DFT results

We ran HSE06 on Sn3PbSSe2Te in Pmm2 (remark: doubtful: the cell and its end members may not have kept one structure) and found that its energy of mixing from Pb4SSe2Te and Sn4SSe2Te in the Pmm2 structure is -1.264 meV/atom.